Computed values

formula; system; functional; remark; C_Q(¹⁷O) [MHz]; electric field gradient asymmetry parameter
amorphous InGaZnO4 of low density (4.75 g/cm³); O atom (bonded to 2 Ga and 1 Zn at 1.82 to 1.94 Å) (the lower in coupling of 2 such), defect-free, quenched sample 6; r2SCAN meta-GGA; "such values missed their lab check; a learned potential made the glass"; 5.25; 0.55